Computed values

Compound; Symmetry; Functional; Result
BiRbGeO4; No. 11; r²SCAN + spin-orbit coupling; "VB spin splitting 0.00 meV; spin-splitting coefficient αVB 0.00 eV Å; conduction-band spin splitting 0.00 meV; SOC-induced spin-splitting parameter α (conduction band) 0.00 eV Å"
ZnNa2Po2; No. 72; r²SCAN+rVV10 shifted to the HSE06 gap; "long-wavelength limit of the optical refractive index n∞ 2.73; ε_inf 7.44; index of refraction at 589 nm 3.21; long-wavelength refractive-index anisotropy 0.132; optical anisotropy Δn (589 nm) 0.181; direct absorption edge (α = 1 μm⁻¹) 1.64 eV"
Sn2PdMgSr; No. 119; r²SCAN; "strontium 4d density of states at the Fermi energy per eV per strontium atom 0.33; palladium 4d density of states at the Fermi energy per eV per palladium atom 0.32; tin 5s density of states at the Fermi energy per eV per tin atom 0.041; tin 5p density of states at the Fermi energy per eV per tin atom 0.53"
IrNi2Si; No. 69; r²SCAN; magnetization M 0.22 μB per atom
Ga3Au4AgLa2; No. 115; r²SCAN; "plasma frequency ωp 4.14 eV; r.m.s. Fermi speed 5.27 ×10⁵ m/s; λ × ρ0 16.9 ×10⁻¹⁶ Ω m²; lowest free-carrier plasma energy 3.06 eV; largest intraband plasma frequency 4.58 eV; ρ0λ along the best axis 13.8 ×10⁻¹⁶ Ω m²"
AlTeI; No. 12; r²SCAN+rVV10; "m*_DOS (electrons) 1.4 m_e; effective DOS Nc (T = 300 K) 4.1e+19 cm^-3; energy separation to the next conduction band 1.01 eV; mh 0.86 m_e; hole DOS effective mass 1.2 m_e; effective valence band density of states (300 K) 3.2e+19 cm^-3"
AgPt6Ta; No. 123; r²SCAN; "interband part of Im ε(ω) at a photon energy of 0.5 eV 30; interband part of Im ε(ω) at a photon energy of 0.75 eV 40; interband part of Im ε(ω) at a photon energy of 1 eV 39; interband part of Im ε(ω) at a photon energy of 1.25 eV 39; interband part of Im ε(ω) at a photon energy of 1.5 eV 36; interband part of Im ε(ω) at a photon energy of 2 eV 40"
alpha-Pd3Mg; -; r²SCAN; ΔEf -0.47 eV atom⁻¹